| Crystal | Case | Theory | Remark | Result |
|---|---|---|---|---|
| bare W(110) | reaction [C2H3O2]* + Hf(MeCp)2Me(OMe) → Me* + [C2H3O2]Hf(MeCp)2(OMe)* (Hf(MeCp)2Me(OMe) = methoxo(methyl)bis(methylcyclopentadienyl)hafnium) at a full inhibitor layer of acetic acid (bound by AcOH → C2H3O2* + ½ H2; 7.4 per nm²), less one molecule per cell,, 1.48 nm² cell, gas at 10 Pa | transition-state theory on optB88-vdW//r²SCAN+rVV10 | not checked against measurements; from a constrained structure, not a true saddle; the final products' energy is unknown; with estimated vibrations | log₁₀ of the net reaction rate per surface site (s⁻¹) at 150 °C, side reactions ignored -54.8; log₁₀ of the net reaction rate per surface site (s⁻¹) at 250 °C, side reactions ignored -45.3; log₁₀ of the net reaction rate per surface site (s⁻¹) at 350 °C, side reactions ignored -38.8 |
| methylated a-SiO2 (SiOCH model) with 2.8 Si-CH3 and 1.4 OH per nm² | reaction O-H* + Ti(NMe2)4 → O-Ti(NMe2)3* + HNMe2 (Ti(NMe2)4 = tetrakis(dimethylamido)titanium), 1.45 nm² supercell, gas pressure 10 Pa | transition-state theory on HSE06-D3(BJ)//r²SCAN+rVV10 | r2SCAN+rVV10 missed its lab check on sticking probabilities; an upper limit; no saddle was found; one patch of a glass that a learned potential made; the slab may have a lower form | log₁₀ of the net reaction rate per surface site (s⁻¹) at 150 °C, side reactions ignored 4.2; log₁₀ of the net reaction rate per surface site (s⁻¹) at 250 °C, side reactions ignored 4.2; log₁₀ of the net reaction rate per surface site (s⁻¹) at 350 °C, side reactions ignored 4.1; log₁₀ of the net reaction rate per surface site (s⁻¹) at 450 °C, side reactions ignored 4.1 |
| amorphous Si3N4 with 4.3 NH2 and 4.3 NH per nm² | reaction N-H* + Ru(PhEt)(Et-chd) → N-Ru(Et-chd)(PhEt·H)* (Ru(PhEt)(Et-chd) = (1-ethyl-1,4-cyclohexadiene)(ethylbenzene)ruthenium), 1.16 nm² cell, gas at 10 Pa | transition-state theory on r²SCAN+rVV10 | this method missed its lab check on sticking probabilities; a lower path may exist; crowded by its periodic images; its edge-sharing tetrahedra may be unusually reactive; one patch of a glass that a learned potential made; the adsorbed and transition states count from slightly different forms of the surface; the product can fall back, so it assumes a further step that takes 1 s; the reference surface relaxed to a lower form; the slab has a lower form; with estimated vibrations | log₁₀ of the net reaction rate per surface site (s⁻¹) at 150 °C, side reactions ignored -17.8; log₁₀ of the net reaction rate per surface site (s⁻¹) at 250 °C, side reactions ignored -17.4; log₁₀ of the net reaction rate per surface site (s⁻¹) at 350 °C, side reactions ignored -17.1; log₁₀ of the net reaction rate per surface site (s⁻¹) at 450 °C, side reactions ignored -16.9 |
| amorphous Al2O3 film surface with an areal OH density of 7.2/nm² | reaction imidazole → N2C3H3* + H* (by N-H scission), 1.11 nm² supercell, gas pressure 10 Pa | transition-state theory on HSE06-D3(BJ)//r²SCAN+rVV10 | r2SCAN+rVV10 missed its lab check on sticking probabilities; one patch of a glass that a learned potential made; the product can fall back, so it assumes a further step that takes 1 s; the product is barely a minimum; the slab has a lower form; with estimated vibrations | log₁₀ of the net reaction rate per surface site (s⁻¹) at 150 °C, side reactions ignored -20.3; log₁₀ of the net reaction rate per surface site (s⁻¹) at 250 °C, side reactions ignored -16.8; log₁₀ of the net reaction rate per surface site (s⁻¹) at 350 °C, side reactions ignored -15.9; log₁₀ of the net reaction rate per surface site (s⁻¹) at 450 °C, side reactions ignored -15.7 |
| Co(0001) (clean surface) | reaction CoCp2 → C10H9Co* + H* (by C-H scission; CoCp2 = bis(cyclopentadienyl)cobalt) at a full inhibitor layer of (dimethylamino)trimethylsilane (bound by SiMe3(NMe2) → SiC5H14N* + ½ H2; 2.0 per nm²), less one molecule per cell,, 1.47 nm² supercell, gas pressure 10 Pa | transition-state theory on r²SCAN+rVV10 | not checked against measurements; assumes that the H is carried off; its electronic state is in doubt; with estimated vibrations | log₁₀ of the net reaction rate per surface site (s⁻¹) at 150 °C, side reactions ignored 4.3; log₁₀ of the net reaction rate per surface site (s⁻¹) at 250 °C, side reactions ignored 4.2; log₁₀ of the net reaction rate per surface site (s⁻¹) at 350 °C, side reactions ignored 4.1 |
| Mo(110) (clean surface) | reaction Ru(EtCp)2 → Ru(EtCp)* + EtCp* (Ru(EtCp)2 = bis(ethylcyclopentadienyl)ruthenium) at a full inhibitor layer of 3-hexyne (bound by hexyne → C6H9* + ½ H2; 3.3 per nm²), 1.54 nm² supercell, gas pressure 10 Pa | transition-state theory on r²SCAN+rVV10 | not checked against measurements; from a constrained structure, not a true saddle; the final products' energy is unknown; the inhibitors move aside, over an unknown barrier; with estimated vibrations | log₁₀ of the net reaction rate per surface site (s⁻¹) at 150 °C, side reactions ignored -64.7; log₁₀ of the net reaction rate per surface site (s⁻¹) at 250 °C, side reactions ignored -52.6; log₁₀ of the net reaction rate per surface site (s⁻¹) at 350 °C, side reactions ignored -44.4 |
| bare Ru(0001) | reaction AlCl3 → AlCl2* + Cl* at a full inhibitor layer of (dimethylamino)trimethylsilane (bound by SiMe3(NMe2) → SiC5H14N* + ½ H2; 1.9 per nm²), 1.57 nm² cell, gas at 10 Pa | transition-state theory on rev-vdW-DF2//r²SCAN+rVV10 | not checked against measurements; from a constrained structure, not a true saddle; the inhibitors move aside, over an unknown barrier; the top may be a constrained point on the way into the layer; with estimated vibrations | log₁₀ of the net reaction rate per surface site (s⁻¹) at 150 °C, side reactions ignored -6.6; log₁₀ of the net reaction rate per surface site (s⁻¹) at 250 °C, side reactions ignored -3.7; log₁₀ of the net reaction rate per surface site (s⁻¹) at 350 °C, side reactions ignored -2.8 |
| Cu(111) (clean surface) | reaction [C4H10N]* + HfCp(NMe2)3 → NMe2* + [C4H10N]Hf(C5H5)(NMe2)2 (HfCp(NMe2)3 = (cyclopentadienyl)tris(dimethylamido)hafnium) at a full inhibitor layer of butylamine (bound by BuNH2 → C4H10N* + ½ H2; 6.1 per nm²), 1.48 nm² supercell, gas pressure 10 Pa | transition-state theory on optB88-vdW//r²SCAN+rVV10 | not checked against measurements; a surface atom is drawn up, over an unknown barrier; an inhibitor lifts off the surface, over an unknown barrier; from a constrained structure, not a true saddle; the final products' energy is unknown; with estimated vibrations | log₁₀ of the net reaction rate per surface site (s⁻¹) at 150 °C, side reactions ignored -27.0; log₁₀ of the net reaction rate per surface site (s⁻¹) at 250 °C, side reactions ignored -22.4; log₁₀ of the net reaction rate per surface site (s⁻¹) at 350 °C, side reactions ignored -19.2 |
| amorphous HfO2 film surface with an areal OH density of 6.7/nm² | reaction [CH3O3S]* + Hf(NMe2)4 → NMe2* + [CH3O3S]Hf(NMe2)3* (Hf(NMe2)4 = tetrakis(dimethylamido)hafnium) at a full inhibitor layer of methanesulfonic acid (bound by MeSO3H + OH* → CH3SO3* + H2O; 4.2 per nm²), 1.19 nm² supercell, gas pressure 10 Pa | transition-state theory on optB88-vdW//r²SCAN+rVV10 | not checked against measurements; from a constrained structure, not a true saddle; in the adsorbed product the ligand only bridges to the surface; one patch of a glass that a learned potential made; the constraint may raise the top; the product can fall back, so it assumes a further step that takes 1 s; with estimated vibrations | log₁₀ of the net reaction rate per surface site (s⁻¹) at 150 °C, side reactions ignored -29.6; log₁₀ of the net reaction rate per surface site (s⁻¹) at 250 °C, side reactions ignored -27.9; log₁₀ of the net reaction rate per surface site (s⁻¹) at 350 °C, side reactions ignored -26.8 |
| hydroxylated monoclinic ZrO2(-111), with 4.5 bridging OH per nm² | reaction O-[C4H12NSi]* + Ru(EtCp)2 → O-Ru(EtCp)* + [C4H12NSi]EtCp* (Ru(EtCp)2 = bis(ethylcyclopentadienyl)ruthenium) at a full inhibitor layer of bis(dimethylamino)dimethylsilane (bound by SiMe2(NMe2)2 + H* → SiC4H12N* + C2H7N; 2.3 per nm²), less one molecule per cell,, 1.33 nm² cell, gas at 10 Pa | transition-state theory on ωB97M-V//r²SCAN+rVV10 | not checked against measurements; from a constrained structure, not a true saddle; the final products' energy is unknown; with estimated vibrations | log₁₀ of the net reaction rate per surface site (s⁻¹) at 150 °C, side reactions ignored -75.1; log₁₀ of the net reaction rate per surface site (s⁻¹) at 250 °C, side reactions ignored -60.5; log₁₀ of the net reaction rate per surface site (s⁻¹) at 350 °C, side reactions ignored -51.1 |
| bare TiN(100) surface | reaction MoCl5 → MoCl4* + Cl* at a full inhibitor layer of thiophene (bound by thiophene → C4H3S* + ½ H2; 3.9 per nm²), less one molecule per cell,, 1.78 nm² supercell, gas pressure 10 Pa | transition-state theory on optB88-vdW//r²SCAN+rVV10 | not checked against measurements; its electronic state is in doubt; the product can fall back, so it assumes a further step that takes 1 s; with estimated vibrations | log₁₀ of the net reaction rate per surface site (s⁻¹) at 250 °C, side reactions ignored 2.1; log₁₀ of the net reaction rate per surface site (s⁻¹) at 400 °C, side reactions ignored 1.8; log₁₀ of the net reaction rate per surface site (s⁻¹) at 550 °C, side reactions ignored 1.6 |
| surface product of Ru(tmm)(CO)3 + O-H* → O-Ru(CO)3(tmm·H)* on a-Ta2O5 with 4.7 OH sites per square nanometer | reaction Ru(CO)3(tmm·H)* + H2 → Ru(CO)2(tmm·H)(H2)* + CO, 1.27 nm² supercell, gas pressure 10 Pa | transition-state theory on rev-vdW-DF2//r²SCAN+rVV10 | not checked against measurements; a lower path may exist; one patch of a glass that a learned potential made; the slab has a lower form; with estimated vibrations | log₁₀ of the net reaction rate per surface site (s⁻¹) at 150 °C, side reactions ignored -10.0; log₁₀ of the net reaction rate per surface site (s⁻¹) at 250 °C, side reactions ignored -7.4; log₁₀ of the net reaction rate per surface site (s⁻¹) at 350 °C, side reactions ignored -5.6; log₁₀ of the net reaction rate per surface site (s⁻¹) at 450 °C, side reactions ignored -4.3 |
| Cu2O(100) with a bridging OH density of 5.6 nm⁻², as a model of the native oxide on Cu | reaction O-H* + Ru(cymene)(chd) → O-Ru(cymene)(chd·H)* (Ru(cymene)(chd) = (1,3-cyclohexadiene)(p-cymene)ruthenium), 1.43 nm² supercell, gas pressure 10 Pa | transition-state theory on optB88-vdW//r²SCAN+rVV10 | r2SCAN+rVV10 missed its lab check on sticking probabilities; a lower path may exist; crowded by its periodic images; the product can fall back, so it assumes a further step that takes 1 s | log₁₀ of the net reaction rate per surface site (s⁻¹) at 150 °C, side reactions ignored -11.8; log₁₀ of the net reaction rate per surface site (s⁻¹) at 250 °C, side reactions ignored -12.0; log₁₀ of the net reaction rate per surface site (s⁻¹) at 350 °C, side reactions ignored -12.8; log₁₀ of the net reaction rate per surface site (s⁻¹) at 450 °C, side reactions ignored -13.3 |